## Rh6ZnAgGa4 (I4/mmm)
optB88-vdW results
density of states within about 0.4 eV of the Fermi level: 0.348 states/eV per atom